Q: What does HISS give for Ga on Zn's site next to W on In's site in InGaZnO4 (space group P2/m) (with its cations ordered, on the In site with 6 O neighbours at a mean 2.19 Å, net spin 1 μB at charge +3 and 2 μB at charge +2) (remark: the pair isn't bound at some charges; the carrier changes its orbital on the way; from an extrapolated curve; such barriers missed their lab check, and real ones can be far lower)?
A: The classical electron-capture energy barrier from the crossing of the configuration-coordinate curves, initial charge +3 is 0.01 eV and the classical hole capture barrier at charge +2 from the configuration coordinate diagram is 0.78 eV.

Task: estimate the PBEsol result for vacancy-compensated Tm-doped Hf₀.₅Zr₀.₅O₂ (monoclinic, P21/c) with 6.25% Tm on cation sites and 1.56% vacancies on O sites (stress-free, one quasi-random Hf15Zr15Tm2O63 cell) (remark: not checked against measurements).
Answer: mean electronic dielectric constant 5.03

Task: estimate the r2SCAN result for a Zn atom (bonded to 4 O; 3.63 Å from the defect) at an O vacancy (charge +2; the missing O was bonded to 2 In and 2 Zn; nearest metals In at 2.2 Å, Zn at 2.5 Å, Zn at 2.5 Å, Zn at 2.9 Å and Zn at 3.2 Å) in amorphous oxide with a metal composition of In:Ga:Zn = 5:1:6 (remark: such values missed their lab check; a learned potential made the glass; includes a lasting rearrangement of the glass).
Answer: C_Q(⁶⁷Zn) -20.0 MHz and EFG asymmetry parameter η 0.78

Q: What does HSE06 give for missing O atom with Cl added, near the boundary of amorphous HfO₂ on amorphous SiO₂ (1.2 Å into the amorphous HfO2 from interface 1) (remark: one site in one model)?
A: The net spin magnetic moment in charge state 0 is 1 Bohr magnetons, the Cl–Hf bond length, the shortest bond of the Cl atom, in charge state 0 is 2.519 angstrom, the net atomic charge on the Cl atom from IAO population analysis, charge state 0 is -0.27 e and the Hirshfeld spin moment of the Hf atom carrying the most spin, charge state 0 is 0.35 Bohr magnetons.